InGaZnO4 in a low-density amorphous state at 4.75 g/cm³, O atom (bonded to 1 In, 1 Ga and 1 Zn; 3.63 Å from the defect) at interstitial H (charge +1; as a hydroxyl; nearest metals Ga at 2.4 Å, Zn at 2.6 Å, Ga at 3.2 Å, In at 3.2 Å and Ga at 3.4 Å)
functional: LAK on r²SCAN geometries
remark: such values missed their lab check; a learned potential made the glass; includes a lasting rearrangement of the glass
¹⁷O QCC (C_Q): -2.69 MHz

rearranged model of F-containing a-SiO2 with HF adsorbed at an areal density of 2.8 nm⁻², reaction HF(g) → HF(surface, split or whole), 1.45 nm² supercell
functional: (RPA+rSE)@PBEsol//r²SCAN+rVV10
remark: not checked against measurements; a rebuilt layer, which a real surface needn't reach; one patch of a glass that a learned potential made
mean ΔE_rxn from zero up to this coverage: -0.76 eV

diamond cubic silicon (Fd-3m), N at a substitutional site, uncharged, unpaired electrons: 1, N shifted off its ideal site
functional: r²SCAN
distance r(N–Si) to the 3 nearest Si atoms adjacent to N or to its site before relaxation: 1.84 Å
N–Si bond-stretching force constant k (3 closest Si among the neighbours of N and of its original site): 8.4 eV/Å²
d(N–Si) for the 4th closest Si atom among the neighbours of N and of its initial site: 3.13 Å
k_stretch(N–Si) for the 4th closest Si to N among those adjacent to it or to its initial site: 0.1 eV/Å²

Si(OEt)4 adsorbed on Si0.5Ge0.5(100)-(2×1), with one H on each dimer atom, coverage 0.82 × 10¹⁴ cm⁻², molecular state
functional: r²SCAN+rVV10
remark: one random arrangement of the alloy
surface deformation energy: 0.01 eV
deformation energy of the adsorbate: 0.02 eV
adsorbate-slab interaction energy, excluding deformation energies: -0.59 eV
adsorption energy contribution from nonlocal vdW correlation: -0.48 eV

bare amorphous HfO2, reaction Hf(tfac)* + Htfac(g) → Hf(tfac)2* + H* (on O) (tfac = trifluoroacetylacetonate) at a top Hf atom (originally bonded to 5 O), 1.19 nm² cell
functional: r²SCAN+rVV10
remark: not checked against measurements; a state may be metastable; crowded by its periodic images; one patch of a glass that a learned potential made
reaction energy of the ligand's uptake: -1.93 eV

Ti diffusion in bulk hcp Ru
functional: RPBE
remark: the same calculation in r2SCAN missed its lab check
Q (formation + migration): 4.73 eV

bare Cu(100) substrate, ordered monolayer of the thiol C2H6S (R-SH → RS* + ½ H2, R = ethyl)
functional: BEEF-vdW on rev-vdW-DF2 geometries
remark: not checked against measurements; without the metal adatoms that real thiolates bind; a small difference, which magnifies errors
energy change per molecule added on taking the packing density from 3.94 to 4.51 per nm² (negative if energy is released): -1.2 eV
energy change per molecule added on taking the packing density from 4.51 to 5.26 per nm² (negative if energy is released): -0.4 eV

clean molybdenum (110) surface, reaction SiMe3Cl → SiC3H9* + Cl* (SiMe3Cl = chlorotrimethylsilane), in-plane cell area 1.12 nm², pressure of the gas 10 Pa
functional: transition-state theory on rev-vdW-DF2//r²SCAN+rVV10
remark: this method missed its lab check on sticking probabilities; with estimated vibrations
log10 of the site-normalised net rate (s⁻¹) at 150 °C, parallel reactions not considered: 3.6
log10 of the site-normalised net rate (s⁻¹) at 250 °C, parallel reactions not considered: 3.0
log10 of the site-normalised net rate (s⁻¹) at 350 °C, parallel reactions not considered: 2.6
log10 of the site-normalised net rate (s⁻¹) at 450 °C, parallel reactions not considered: 2.1

wurtzite AlN doped with 16.7% Lu on the cation sites, fully relaxed Al40Lu8N48 supercell, one special quasi-random structure
functional: r²SCAN+rVV10
effective CN of Al: 4.0
average bond length of Al: 1.904 Å
effective CN of Lu: 4.0
average bond length of Lu: 2.150 Å
effective CN of N: 3.8
average bond length of N: 1.922 Å